Simulation summary

TiV3C (Pnma), compare: elements by DFT-PBEsol -> V_0 (PBEsol) 11.75 Å³/atom, energy of formation ΔE_f (GGA-PBEsol) -0.324 eV atom⁻¹